Q: What does r2SCAN-L give for AgNi₃Al₄ (Cmmm)?
A: The volume is 12.9 Å3/atom.